According to transition-state theory on optB88-vdW//r2SCAN+rVV10, the reaction [CH3S]* + Mo(CO)6 → [CH3S]Mo(CO)5* + CO at a full inhibitor layer of methanethiol (bound by MeSH → CH3S* + ½ H2; 7.8 per nm²), less one molecule per cell, on clean Mo(110) (1.54 nm² cell, gas at 10 Pa) (remark: not checked against measurements; an upper limit; assumes that the by-product leaves freely; from a constrained structure, not a true saddle; the final products' energy is unknown; the top may be a constrained point on the way into the layer; with estimated vibrations) has a log10 of the site-normalized net reaction rate in s⁻¹ at 150 °C, with competing channels neglected of -8.8, a log10 of the site-normalized net reaction rate in s⁻¹ at 250 °C, with competing channels neglected of -7.9 and a log10 of the site-normalized net reaction rate in s⁻¹ at 350 °C, with competing channels neglected of -7.1. At the transition-state theory on HSE06-D3(BJ)//r2SCAN+rVV10 level, the reaction O-H* + HfCpCl3 → O-HfCl3* + CpH (HfCpCl3 = trichloro(cyclopentadienyl)hafnium) on amorphous Al2O3 with 7.2 OH per nm² (1.11 nm² cell, gas at 10 Pa) (remark: r2SCAN+rVV10 missed its lab check on sticking probabilities; a higher saddle may lie on the way; includes a surface proton's move; one patch of a glass that a learned potential made; other bonds change too; the slab has a lower form; with estimated vibrations) shows a log10 of the site-normalized net reaction rate in s⁻¹ at 150 °C, with competing channels neglected of -1.7, a log10 of the site-normalized net reaction rate in s⁻¹ at 250 °C, with competing channels neglected of 0.9, a log10 of the site-normalized net reaction rate in s⁻¹ at 350 °C, with competing channels neglected of 2.5 and a log10 of the site-normalized net reaction rate in s⁻¹ at 450 °C, with competing channels neglected of 2.4. At the transition-state theory on HSE06-D3(BJ)//r2SCAN+rVV10 level, the reaction N-H* + Hf(NMe2)4 → N-Hf(NMe2)3* + HNMe2 (Hf(NMe2)4 = tetrakis(dimethylamido)hafnium) at a full inhibitor layer of bis(dimethylamino)dimethylsilane (bound by SiMe2(NMe2)2 + H* → SiC4H12N* + C2H7N; 2.0 per nm²) on β-Si₃N₄(0001) with mixed OH/NH termination (6.0 and 6.0 groups per nm², respectively) (1.50 nm² cell, gas at 10 Pa) (remark: not checked against measurements; a surface atom is drawn up, over an unknown barrier; from a constrained structure, not a true saddle; other bonds change too; the final products' energy is unknown; the slab has a lower form; with estimated vibrations) shows a log10 of the site-normalized net reaction rate in s⁻¹ at 150 °C, with competing channels neglected of -60.0, a log10 of the site-normalized net reaction rate in s⁻¹ at 250 °C, with competing channels neglected of -49.1 and a log10 of the site-normalized net reaction rate in s⁻¹ at 350 °C, with competing channels neglected of -41.6. At the transition-state theory on optB88-vdW//r2SCAN+rVV10 level, the reaction O-H* + HfCp(OMe)3 → O-Hf(OMe)3* + CpH (HfCp(OMe)3 = (cyclopentadienyl)trimethoxohafnium) at a full inhibitor layer of bis(dimethylamino)dimethylsilane (bound by SiMe2(NMe2)2 + H* → SiC4H12N* + C2H7N; 1.7 per nm²) on a-HfO₂ with an OH site density of 6.7 sites/nm² (1.19 nm² cell, gas at 10 Pa) (remark: not checked against measurements; one patch of a glass that a learned potential made; with estimated vibrations) shows a log10 of the site-normalized net reaction rate in s⁻¹ at 150 °C, with competing channels neglected of -8.9, a log10 of the site-normalized net reaction rate in s⁻¹ at 250 °C, with competing channels neglected of -8.7 and a log10 of the site-normalized net reaction rate in s⁻¹ at 350 °C, with competing channels neglected of -8.5. At the transition-state theory on rev-vdW-DF2//r2SCAN+rVV10 level, the reaction Mo(MeCp)(CO)2(NO) → C8H6MoNO3* + H* (by C-H scission; Mo(MeCp)(CO)2(NO) = dicarbonyl(methylcyclopentadienyl)(nitrosyl)molybdenum) on bare Pt(111) (1.07 nm² cell, gas at 10 Pa) (remark: this method missed its lab check on sticking probabilities; assumes that the H is carried off; its electronic state is in doubt; with estimated vibrations) shows a log10 of the site-normalized net reaction rate in s⁻¹ at 150 °C, with competing channels neglected of 3.3, a log10 of the site-normalized net reaction rate in s⁻¹ at 250 °C, with competing channels neglected of 4.1, a log10 of the site-normalized net reaction rate in s⁻¹ at 350 °C, with competing channels neglected of 4.1 and a log10 of the site-normalized net reaction rate in s⁻¹ at 450 °C, with competing channels neglected of 4.1. According to transition-state theory on rev-vdW-DF2//r2SCAN+rVV10, the reaction C2H3O2* → C2H3O* + O* at a full inhibitor layer of acetic acid (bound by AcOH → C2H3O2* + ½ H2; 5.6 per nm²) on bare TiN(100) slab (1.78 nm² cell) (remark: r2SCAN+rVV10 missed its lab check on layers' densities and losses; faster ways of decomposing weren't searched; the product can fall back, so it assumes a further step that takes 1 s; the products may lie far above their lowest places) has a log10 of the site-normalized net reaction rate in s⁻¹ at 150 °C, with competing channels neglected of -24.8, a log10 of the site-normalized net reaction rate in s⁻¹ at 250 °C, with competing channels neglected of -20.1, a log10 of the site-normalized net reaction rate in s⁻¹ at 350 °C, with competing channels neglected of -16.8 and a log10 of the site-normalized net reaction rate in s⁻¹ at 450 °C, with competing channels neglected of -14.5. According to transition-state theory on ωB97M-V//r2SCAN+rVV10, the reaction imidazole → N2C3H3* + H* (by N-H scission, opening one of the surface's Si-O bonds) on methylated a-SiO₂ (SiOCH model) with 2.8 Si-CH₃ and 1.4 OH per nm² (1.45 nm² cell, gas at 10 Pa) (remark: r2SCAN+rVV10 missed its lab check on sticking probabilities; a lower path may exist; one patch of a glass that a learned potential made; the product can fall back, so it assumes a further step that takes 1 s; the slab may have a lower form; with estimated vibrations) has a log10 of the site-normalized net reaction rate in s⁻¹ at 150 °C, with competing channels neglected of -23.4, a log10 of the site-normalized net reaction rate in s⁻¹ at 250 °C, with competing channels neglected of -21.5, a log10 of the site-normalized net reaction rate in s⁻¹ at 350 °C, with competing channels neglected of -20.2 and a log10 of the site-normalized net reaction rate in s⁻¹ at 450 °C, with competing channels neglected of -19.3. At the transition-state theory on r2SCAN+rVV10 level, the reaction [CH3S]* + Ru(EtCp)2 → EtCp* + [CH3S]Ru(EtCp)* (Ru(EtCp)2 = bis(ethylcyclopentadienyl)ruthenium) at a full inhibitor layer of methanethiol (bound by MeSH → CH3S* + ½ H2; 6.1 per nm²) on clean Cu(111) (1.48 nm² cell, gas at 10 Pa) (remark: not checked against measurements; a lower path may exist; a product has no bond to the surface, and might desorb; from a constrained structure, not a true saddle; the product can fall back, so it assumes a further step that takes 1 s; the separated products may be too high; with estimated vibrations) shows a log10 of the site-normalized net reaction rate in s⁻¹ at 150 °C, with competing channels neglected of -26.1, a log10 of the site-normalized net reaction rate in s⁻¹ at 250 °C, with competing channels neglected of -23.5 and a log10 of the site-normalized net reaction rate in s⁻¹ at 350 °C, with competing channels neglected of -21.8. At the transition-state theory on optB88-vdW//r2SCAN+rVV10 level, the reaction SiH3(NiPr2) → SiH2(NiPr2)* + H* (SiH3(NiPr2) = (diisopropylamino)silane) on clean Ru(0001) (1.01 nm² cell, gas at 10 Pa) (remark: r2SCAN+rVV10 missed its lab check on sticking probabilities; a lower, reacted state exists; an upper limit; no saddle was found; other bonds change too) shows a log10 of the site-normalized net reaction rate in s⁻¹ at 150 °C, with competing channels neglected of 4.3, a log10 of the site-normalized net reaction rate in s⁻¹ at 250 °C, with competing channels neglected of 4.3, a log10 of the site-normalized net reaction rate in s⁻¹ at 350 °C, with competing channels neglected of 4.3 and a log10 of the site-normalized net reaction rate in s⁻¹ at 450 °C, with competing channels neglected of 4.2. According to transition-state theory on optB88-vdW//r2SCAN+rVV10, the reaction HfCl4 → HfCl3* + Cl* at a full inhibitor layer of 1,3-dimethylimidazol-2-ylidene (bound by IMe → C5H7N2* + ½ H2; 3.4 per nm²), less one molecule per cell, on clean W(110) (1.48 nm² cell, gas at 10 Pa) (remark: not checked against measurements; with estimated vibrations) has a log10 of the site-normalized net reaction rate in s⁻¹ at 150 °C, with competing channels neglected of 4.2, a log10 of the site-normalized net reaction rate in s⁻¹ at 250 °C, with competing channels neglected of 4.1 and a log10 of the site-normalized net reaction rate in s⁻¹ at 350 °C, with competing channels neglected of 3.6. At the transition-state theory on rev-vdW-DF2//r2SCAN+rVV10 level, the reaction O-H* + MoCl5 → O-MoCl4* + HCl at a full inhibitor layer of 3-hexyne (bound by hexyne + H* → C6H11*; 2.7 per nm²) on a-TiO₂ with an OH site density of 4.1 sites/nm² (1.46 nm² cell, gas at 10 Pa) (remark: not checked against measurements; from a constrained structure, not a true saddle; one patch of a glass that a learned potential made; with estimated vibrations) shows a log10 of the site-normalized net reaction rate in s⁻¹ at 250 °C, with competing channels neglected of -4.0, a log10 of the site-normalized net reaction rate in s⁻¹ at 400 °C, with competing channels neglected of -3.5 and a log10 of the site-normalized net reaction rate in s⁻¹ at 550 °C, with competing channels neglected of -3.1. According to transition-state theory on rev-vdW-DF2//r2SCAN+rVV10, the reaction O-H* + MoOCl4 → O-MoOCl3* + HCl on amorphous Ta2O5 with 4.7 OH per nm² (1.27 nm² cell, gas at 10 Pa) (remark: this method missed its lab check on sticking probabilities; a lower path may exist; a proton moves first, over the path's highest saddle; includes a surface proton's move; one patch of a glass that a learned potential made; other bonds change too; the slab has a lower form) has a log10 of the site-normalized net reaction rate in s⁻¹ at 150 °C, with competing channels neglected of 4.2, a log10 of the site-normalized net reaction rate in s⁻¹ at 250 °C, with competing channels neglected of 4.2, a log10 of the site-normalized net reaction rate in s⁻¹ at 350 °C, with competing channels neglected of 4.1 and a log10 of the site-normalized net reaction rate in s⁻¹ at 450 °C, with competing channels neglected of 4.1.